{"formula": "CuAlTe2", "sg": "I-42d", "case": "temperature: 300", "xc": "Boltzmann equation in PET-OMAD (on a structure that the potential relaxed and DFT didn't)", "MLIP-BTE mean free path Λ50 at 50% thermal conductivity accumulation at 300 K [nm]": 262.5}
{"formula": "PbB₂O₃F₂", "sg": "No. 157", "case": "temperature: 300", "xc": "Boltzmann equation in PET-OMat (on a structure that the potential relaxed and DFT didn't)", "MLIP-BTE mean free path Λ50 at 50% thermal conductivity accumulation at 300 K [nm]": 11.7}
{"formula": "Pb2RhTaO6", "sg": "R-3", "case": "temperature: 300", "xc": "Boltzmann equation in PET-MAD (on a structure that the potential relaxed and DFT didn't)", "MLIP-BTE mean free path Λ50 at 50% thermal conductivity accumulation at 300 K [nm]": 1.5}
{"formula": "CsLuO₂", "sg": "No. 194", "case": "temperature: 300", "xc": "Boltzmann equation in PET-MAD (on a structure that the potential relaxed and DFT didn't)", "MLIP-BTE mean free path Λ50 at 50% thermal conductivity accumulation at 300 K [nm]": 23.3}
{"formula": "Li₂PtO₃", "sg": "No. 12", "case": "temperature: 300", "xc": "Boltzmann equation in PET-MAD (on a structure that the potential relaxed and DFT didn't)", "MLIP-BTE mean free path Λ50 at 50% thermal conductivity accumulation at 300 K [nm]": 13.4}
{"formula": "BiNbO₄", "sg": "No. 13", "case": "temperature: 300", "xc": "Boltzmann equation in PET-OMAD (on a structure that the potential relaxed and DFT didn't)", "MLIP-BTE mean free path Λ50 at 50% thermal conductivity accumulation at 300 K [nm]": 3.6}
{"formula": "RbNa2Cu3P2", "sg": "R-3m", "case": "temperature: 300", "xc": "Boltzmann equation in PET-MAD (on a structure that the potential relaxed and DFT didn't)", "MLIP-BTE mean free path Λ50 at 50% thermal conductivity accumulation at 300 K [nm]": 13.2}
{"formula": "PdO₂", "sg": "No. 58", "case": "temperature: 300", "xc": "Boltzmann equation in PET-OMAD (on a structure that the potential relaxed and DFT didn't)", "MLIP-BTE mean free path Λ50 at 50% thermal conductivity accumulation at 300 K [nm]": 62.3}
{"formula": "LiBeP", "sg": "No. 129", "case": "temperature: 300", "xc": "Boltzmann equation in PET-MAD (on a structure that the potential relaxed and DFT didn't)", "MLIP-BTE mean free path Λ50 at 50% thermal conductivity accumulation at 300 K [nm]": 12.6}
{"formula": "HfSe₂", "sg": "No. 166", "case": "temperature: 300", "xc": "Boltzmann equation in PET-OMAD (on a structure that the potential relaxed and DFT didn't)", "MLIP-BTE mean free path Λ50 at 50% thermal conductivity accumulation at 300 K [nm]": 57.3}
{"formula": "SrGeS₂", "sg": "No. 11", "case": "temperature: 300", "xc": "Boltzmann equation in PET-OMAD (on a structure that the potential relaxed and DFT didn't)", "MLIP-BTE mean free path Λ50 at 50% thermal conductivity accumulation at 300 K [nm]": 30.2}
{"formula": "LiScF₄", "sg": "No. 109", "case": "temperature: 300", "xc": "Boltzmann equation in PET-MAD (on a structure that the potential relaxed and DFT didn't)", "MLIP-BTE mean free path Λ50 at 50% thermal conductivity accumulation at 300 K [nm]": 5.3}